Computed values

At the transition-state theory with Eckart tunneling on ωB97M-V//ωB97X-D3(BJ) level, the gas-phase protolysis Ni(Me-amd)2 + HCOOH → Ni(Me-amd)(HCOO) + HMe-amd (HMe-amd: N,N'-dimethylacetamidine, Me-amd: N,N'-dimethylacetamidinate) (remark: this method missed its lab check on rates; spin-contaminated; overstated, as the saddle lies below the reactants) shows a log10 of the reaction probability per collision (100 °C, high-pressure limit) of -0.6, a log10 of the reaction probability per collision (200 °C, high-pressure limit) of -1.6, a log10 of the reaction probability per collision (300 °C, high-pressure limit) of -2.3 and a log10 of the reaction probability per collision (400 °C, high-pressure limit) of -2.7.
At the optB88-vdW//rev-vdW-DF2 level, the elementary reaction MoO2Br2(ads) + SiI3(ads) → MoO2Br(ads) + SiBrI3(ads) on Si-terminated hex-MoSi2(10-11) (remark: this method puts whole depositions too far uphill; the surface itself rearranges; an adsorbate has partly split) shows a reaction energy (each species adsorbed separately) of 0.85 eV.
According to r2SCAN, an unsupported 1.12-nm-thick nanosheet with (110) faces, made of W (space group Im-3m) (slab of 5 atomic layers, ordered F adlayer (7 atoms/nm²) on the top surface) (remark: this method missed its lab check on elements' work functions) has a work function (mean of the top and bottom faces) of 5.02 eV.
At the r2SCAN+rVV10 level, the reaction Si-O + HBr → Si-Br + H-O of one molecule with one Si-O bond in Si4O5N2 in non-crystalline form (in the transition state, for a 1.61 Å bond chosen as representative, where the Si under attack is bound to 3 O and 1 N and the departing O to 2 Si at 149° to the bond) (remark: a learned potential made the glass; the attacked bond doesn't fully break) shows an imaginary wavenumber with the rest of the glass held still of 372 cm-1, a distance from the attacked Si to the leaving O of 1.81 Å, a distance from the attacked Si to the molecule's Br of 2.76 Å, a distance from the molecule's Br to the transferred H of 3.10 Å and a distance from the leaving O to the transferred H of 0.98 Å.
At the ωB97M-V/C-PCM//B3LYP-D4 level, Si-N bond breaking at SiF2-NH of the SiF2NH(SiH2NH) ring, a model cluster for silicon nitride, by HF in the presence of H3O⁺ in water (1 M pre-complexed etchant, +3 explicit H2O, associative route) (remark: this method missed its lab check; in ωB97M-V/SMD it lies below a neighboring minimum, so is no barrier from that side) shows a Gibbs energy of the first transition state relative to the separated reactants (Si-F forms and H transfer, 25 °C) of 23.9 kJ/mol.
At the r2SCAN level, a Sr–Al defect pair (Sr_Hf–Al_Hf) in m-HfO2 (q = -3) (remark: such values missed their lab check) shows an initial-state O 1s binding-energy shift from the perfect crystal (one atom 4.3 Å from the defect's centre) of -0.97 eV.
According to HISS, an O–Te defect pair (O_i–Te_Si) in diamond cubic Si (space group Fd-3m) (net spin moment: 1 μB for charge +1, 0 μB for charge 0) (remark: depends on the cell's size; such barriers missed their lab check, and real ones can be far lower) has a Marcus capture barrier (electron capture at charge +1) of 0.12 eV.
According to r2SCAN+rVV10, monoclinic (P21/c) Hf0.5Zr0.5O2 with Ca on 3.12% of the cation sites and W on 3.12% of the cation sites (stress-free, one quasi-random Hf15Zr15CaWO64 cell) has a mean Born effective charge of Ca of 2.54 e, a mean Born effective charge of Hf of 5.20 e, a mean Born effective charge of Zr of 5.26 e, a mean Born effective charge of W of 6.76 e and a mean Born effective charge of O of -2.60 e.
At the HISS level, the oxygen interstitial (O_i) in the vicinity of the interface between HfO2/SiO2 and Si0.75Ge0.25(001) coherently strained to silicon (0.9 Å into the amorphous SiO2 from interface 1, the upper (001) face of Si0.75Ge0.25 against SiO2, bonded to 2 Si at charge 0, bonded to 2 Si at charge -2, Fermi level at the VBM of Si0.75Ge0.25, against O2 molecules) (remark: one site in one model; the defect moves or rebonds away from this site; not converged with the cell's size; its depth differs with its charge; not checked against measurements) shows a formation energy (charge -2) of -2.13 eV.
At the RPBE//r2SCAN+rVV10 level, the reaction O-H* + AlCl3 → O-AlCl2* + HCl (first ligand exchange) on α-Al2O3(0001) hydroxylated to 5.1 terminal OH/nm² and 5.1 bridging OH/nm² (cell area 1.37 nm²) (remark: not checked against measurements; includes a rearrangement of the surface; other bonds change too) shows an adsorption energy before reaction (negative if bound) of -0.43 eV.
At the PBE0-D3(BJ)/SMD//B3LYP-D4 with 12 explicit outer waters level, the aqueous equilibrium [Fe(C6H5N3)(H2O)5]³⁺ + C6H5N3 ⇌ [Fe(C6H5N3)2(H2O)4]³⁺ + H2O (ligand, in any protonation state: benzotriazole) (remark: the same calculation in ωB97M-V/SMD missed its lab check; the method's mean absolute error on like measurements is 3.3 log units) shows a log10 of the binding constant at 25 °C of 1.3.
At the transition-state theory on RPBE with PBEsol's prefactor level, Na/Rh(110) (single adatom) (remark: the same calculation in r2SCAN+rVV10 missed its lab check on barriers) shows a rate per path of hopping in the second easiest direction (25 °C) of 200000 s⁻¹, a rate per path of hopping in the second easiest direction (100 °C) of 5.6e+06 s⁻¹, a rate per path of hopping in the second easiest direction (250 °C) of 2.4e+08 s⁻¹ and a rate per path of hopping in the second easiest direction (400 °C) of 2e+09 s⁻¹.
At the HISS level, Y-site Cu in cubic Y2O3 (Y sublattice position coordinated by 6 O atoms, mean separation 2.28 Å, total spin magnetization 1 μB (charge state +1), 2 μB (charge state 0), metastable state of the +1 defect) (remark: may be a broken-symmetry spin state; such values missed their lab check) shows a vertical emission energy if radiative (electron capture at charge +1) of 4.04 eV.
At the PBEsol level, gadolinium- and fluorine-doped tetragonal Hf0.5Zr0.5O2 (space group P42/nmc) with Gd on 12.5% of the cation sites and F on 6.25% of the anion sites (zero external stress, random alloy modelled by one Hf14Zr14Gd4O60F4 SQS) (remark: the same calculation in r2SCAN+rVV10 missed its lab check; the tetragonal cell is distorted, and is tetragonal only on average) shows a mean static permittivity (at fixed strain) of 41.7, a lowest principal static permittivity (at fixed strain) of 22.9, a middle principal static permittivity (at fixed strain) of 48.5 and a highest principal static permittivity (at fixed strain) of 53.8.
According to HSE06 on r2SCAN+rVV10 geometries, Ca/Hf co-substituted AlN in the layered hexagonal phase, kept flat, with cation-site fractions of 16.7% and 16.7%, respectively (+3% biaxial strain relative to the wurtzite phase's (0001) plane, one Al32Ca8Hf8N48 SQS cell) (remark: not checked against measurements) has a highest filled level relative to the wurtzite film's (aligned at the anions) of 0.41 eV and a lowest empty level relative to the wurtzite film's (aligned at the anions) of -0.52 eV.
According to r2SCAN with half a core hole, an O atom (neighbours Ga at 1.86 Å (which has 4 O), Zn at 2.06 Å (4 O), In at 2.12 Å (6 O), In at 2.23 Å (6 O)) in amorphous In-Ga-Zn-O (In:Ga:Zn = 1:1:2) (quenched structure 5, no defects, broadening of 1 eV, energy axis shifted so the ZnO peak matches experiment) (remark: not checked against measurements; a learned potential made the glass) has a peak cross-section of the O K-edge absorption (1st of 2 peaks) of 1.20 Mb and a peak cross-section of the O K-edge absorption (2nd of 2 peaks) of 1.09 Mb.
At the HSE06 level, Si-site Cd in zinc-blende SiGe (an ordered alloy, charge -1, spin 1/2, about Cs symmetry, nucleus: Ge with 4 Si at 2.39 to 2.40 Å, 3.79 Å from the atom with the most spin) (remark: sensitive to the k-mesh; the isotropic part lacks core polarization) shows an isotropic ⁷³Ge hyperfine coupling a of -6.55 MHz and an axial ⁷³Ge hyperfine coupling b (A∥ = a + 2b) of -2.06 MHz.
According to r2SCAN+rVV10//rev-vdW-DF2, the reaction iPr-amd* → CH3CH(CH3)NCCH3* + CH3CH(CH3)N* on Al/Cu-terminated η2-CuAl(001) (axes b < c < a) (iPr-amd: N,N'-diisopropylacetamidinate) (remark: not checked against measurements) has a reaction energy (each species adsorbed separately) of 0.15 eV.
According to r2SCAN, R3m-phase InGaZnO4 doped on the Zn site at Re/(Re + Zn) = 11.1 at.% (1.4×10²¹ Re atoms/cm³) (crystal with Ga and Zn in separate layers, periodic array of neutral dopants, at the undoped r2SCAN lattice, second-lowest competing form, site symmetry m) (remark: not checked against measurements) has an energy relative to the preferred form with site symmetry 1 of 0.24 eV, a mean nearest-neighbor distance of Re of 2.035 Å, a shortest nearest-neighbor distance of Re of 1.965 Å, a longest nearest-neighbor distance of Re of 2.157 Å and a displacement of Re from the lattice site of 0.16 Å.
At the r2SCAN+rVV10 with HSE06 band edges level, Hf-site Cu in 1T-HfS2 (growth conditions chosen to minimise the dopant's formation energy, chemical potentials of -0.41 eV (Cu) and -5.1 eV (Hf) referenced to the elements) (remark: a lower state may be missing; not checked against measurements) shows a formation energy with Fermi level at valence band top (charge -2) of 3.67 eV and a formation energy with Fermi level at valence band top (charge -3) of 5.15 eV.
According to detailed balance with unit sticking on RPBE//rev-vdW-DF2, HF adsorbed on Al-terminated Ni2Al3(10-11) (remark: the same calculation in rev-vdW-DF2 missed its lab check on binding energies) has a log10 of the desorption rate constant in s⁻¹ (200 °C) of 13.1, a log10 of the desorption rate constant in s⁻¹ (300 °C) of 13.3 and a log10 of the desorption rate constant in s⁻¹ (400 °C) of 13.4.
According to r2SCAN with semicore states, an O atom (bonded to 3 In at 2.11 to 2.15 Å) in amorphous In-Ga-Zn oxide (In:Ga:Zn = 4:1:1) (defect-free, quenched sample 7) (remark: such values missed their lab check; a learned potential made the glass) has a quadrupole coupling C_Q of ¹⁷O of 5.67 MHz.
At the ωB97X-D3(BJ) level, the transition state of the gas-phase protolysis NbCl5 + HBr → NbBrCl4 + HCl (singlet path) shows a Nb-Cl distance (breaking bond) of 2.55 Å, a Nb-Cl Mayer bond order (breaking bond) of 0.66, a H-Br distance (breaking bond) of 1.66 Å, a H-Br Mayer bond order (breaking bond) of 0.50, a Nb-Br distance (forming bond) of 2.74 Å and a Nb-Br Mayer bond order (forming bond) of 0.61.
According to optB86b-vdW on r2SCAN geometries, Al-site Hf in Ta2AlC (space group P6_3/mmc) (remark: not checked against measurements) has a solution energy (against bulk Hf and bulk Al) of 0.78 eV.